Calculated properties

## AgAu6In5 (P3m1)
GGA-PBEsol results
volume: 20.0 Å3/atom

## ordered Hf0.5Zr0.5FeSi (P-62m)
SevenNet-l3i5 (machine-learned potential) results
Hill-averaged shear modulus G_H: 50.51 GPa
Young's modulus (Voigt–Reuss–Hill average): 138.6 GPa
elastic stiffness c11: 237.8 GPa
elastic stiffness c12: 142.3 GPa
elastic stiffness c13: 165.7 GPa
elastic stiffness c33: 203.2 GPa

## fcc elemental erbium, +1.6% axial strain along [001] at fixed cross-section
r²SCAN+D4 results
mean density of states in a window of roughly ±0.2 eV centred on E_F: 5.004 states/eV per atom
electron spin polarization in an energy window around E_F: -70.15 %
maximum local spin moment: 2.685 μ_B
experimental value: unstrained Er (hcp, P63/mmc): ordered moment 9 μB (for Er, neutron diffraction)

## Ti2CrN3 (C2/m), shear strain of +1.5% between the [010] and [001] directions
GGA-PBEsol results
magnetization M: 0.21 μB per atom